Calculated properties

PdAu₃ in I4/mmm, tetragonal | N12 | softest optical mode frequency at q = 0 (negative if unstable) 91.25 1/cm
Nb4MoN5 in Amm2 | PBEsol | softest optical mode frequency at q = 0 (negative if unstable) 207.8 1/cm | electron-phonon coupling constant λ 0.280 | electron mean free path λ (300 K) 11.21 nm
RuIr7 in Fm-3m | PET-OMat-S (machine-learned potential) | softest optical mode frequency at q = 0 (negative if unstable) 100.9 1/cm
AgSeO3 in P21/m | HSE06 | softest optical mode frequency at q = 0 (negative if unstable) -85.86 1/cm
BaCo2Si2 in I4/mmm | PBEsol | softest optical mode frequency at q = 0 (negative if unstable) 119.5 1/cm
ordered NbAs₀.₁₂₅P₀.₈₇₅ in Cmm2, orthorhombic, +0.8% biaxial strain in the (010) plane | PBEsol | softest optical mode frequency at q = 0 (negative if unstable) 89.52 1/cm
Mg₃Hg₄S₅Se₂ in R3m, rhombohedral | PET-OMAD-S (machine-learned potential) | softest optical mode frequency at q = 0 (negative if unstable) 14.50 1/cm | average κL at 300 K 1.412 W m⁻¹ K⁻¹ | in-plane (⊥ c) lattice thermal conductivity at 300 K 1.815 W m⁻¹ K⁻¹ | κL along the c axis at 300 K 0.606 W m⁻¹ K⁻¹ | average κL at 300 K (isotopically pure) 1.432 W m⁻¹ K⁻¹
CdSb₂ in I4₁22, tetragonal | PET-OMat-S (machine-learned potential) | softest optical mode frequency at q = 0 (negative if unstable) 26.52 1/cm
Bi₃O₄Br in P4/mmm, tetragonal | BEEF-vdW | softest optical mode frequency at q = 0 (negative if unstable) 50.61 1/cm
barium lutetium tantalate in Fm3̄m, cubic | PET-MAD-S 1.6 (machine-learned potential) (remark: doubtful: the cell's symmetry or starting geometry may have kept it from a lower structure) | softest optical mode frequency at q = 0 (negative if unstable) -49.18 1/cm
Sr₂OS in R3̄m, rhombohedral | PET-OMat-S (machine-learned potential) | softest optical mode frequency at q = 0 (negative if unstable) 95.03 1/cm | average κL at 300 K 2.356 W m⁻¹ K⁻¹ | in-plane (⊥ c) lattice thermal conductivity at 300 K 2.127 W m⁻¹ K⁻¹ | κL along the c axis at 300 K 2.812 W m⁻¹ K⁻¹ | average κL at 300 K (isotopically pure) 2.360 W m⁻¹ K⁻¹
Mg₂LaZn₂ in I4/mmm, tetragonal, -1% biaxial strain in the (110) plane | vdW-DF2 (remark: doubtful: the differences between the cells may be largely numerical noise or rounding) | softest optical mode frequency at q = 0 (negative if unstable) 65.95 1/cm